Within DFT (r2SCAN), the (100) facet of B2 YIr (Pm3̄m) (top layer a half layer of Ir, then Y) is found to have an outward relaxation of surface Ir atoms relative to the slab center of -0.43 Å.